revPBE run on ZnFe2S4 (Fd-3m) finished: maximum local spin moment = 0.926 μ_B